DFT results

r2SCAN predicts that O interstitial migration in W2C [P-31m, #162] (highest saddle point for diffusion in the (001) plane, O coordinated by 6 W and 2 C) has a lower O vibrational frequency ħω normal to the jump path in a rigid host lattice of 52 meV and a higher vibrational energy ħω of O perpendicular to the migration path (host atoms fixed) of 73 meV. r2SCAN gives O interstitial migration in Ta5N6 [P63/mcm, #193] (highest saddle point for 3D diffusion, O coordinated by 3 Ta and 4 N, host N displaced from lattice sites) (remark: the real crystal is probably full of vacancies, unlike this ideal one) a lower O vibrational frequency ħω normal to the jump path in a rigid host lattice of 95 meV and a higher vibrational energy ħω of O perpendicular to the migration path (host atoms fixed) of 103 meV.